Simulation summary

compound  symmetry  functional  volume per atom [Å³/atom]
LuSc2RhC4  Immm  r2SCAN  12.0
BaGaSbO  Pmn21  r2SCAN  26.1
LiGe2As3  Cc  r2SCAN+D4  22.6
Ba2VN3  Cc  r2SCAN+rVV10  18.1